Formula, Method, Remark, "Reaction energy relative to isolated adsorbed species, without coadsorbate interactions [eV]"
H2(a) → 2 H(a) over Ru(10-11), r²SCAN+rVV10//rev-vdW-DF2, not checked against measurements, -0.92
OH* → H* + O* on Mo(321), RPBE//rev-vdW-DF2, not checked against measurements, -0.66